Formula; Symmetry; System; Theory; Remark; Formation energy relative to that of off-center N on Al's site [eV]
OsAl; Pm-3m, No. 221; rearranged defect that replaces one Al with N; RPBE; "not checked against measurements; may not be converged with the cell's size; may depend on the cell's size; probably only metastable against splitting into two defects"; -0.05